DFT results

compound & case & method & remark & harmonic wavenumber [cm-1] \\
\hline
amorphous SiO$_2$ with a surface OH density of 4.1 nm⁻² & band of the symmetric C-H stretch of CH2 bonded to two C (mixed with the symmetric C-H stretch of CH3 bonded to C; one mode per cell) at the reacting site after the step O-H* + O-Si(nPr)Cl2* → (O)2Si(nPr)Cl* + HCl (earlier: Si(nPr)Cl3 binds at O-H and loses Cl as HCl), 1.5 nm² cell & PBEsol & such values missed their lab check in r2SCAN+rVV10; one small patch, and a learned potential made the glass; the product may have lower forms & 2953 \\